Compound & System & Theory & Remark & Change in the cell's outward dipole (with the products adsorbed, from the surface before the step) [e Å] \\
\hline
noncrystalline SiO2 surface with 4.1 OH per 100 Å² & etch step (*O)3SiF + PF3(g) → (*O)2SiF2 + *OPF2 (PF3 breaking the Si-O back bond), at the Si that starts bonded to F at 1.58, O at 1.60, O at 1.61 and O at 1.63 Å, whose 1.63 Å bond breaks, 1.45 nm² cell & r2SCAN+rVV10 & one patch of a glass that a learned potential made; one site of one small amorphous model; the reference surface relaxed to a lower form; the surface is metastable, as it has a lower form & -0.16 \\